First-principles data

Q: What does r²SCAN+rVV10 give for a parallel bilayer of InSe with its upper layer shifted 5/12 of the cell's long diagonal from AbbA AbbA stacking (under a vertical pressure of 4 GPa, sites lettered from the bottom, anions in capitals, AbbA BccB is at 1/3) (remark: not checked against measurements)?
A: The energy (enthalpy) relative to AbbA BccB stacking is 33.17 meV per unit cell, the interlayer gap Δz between the interfacial atomic planes is 2.712 angstrom and the electrostatic potential difference (vacuum above minus vacuum below) is -2.3 mV.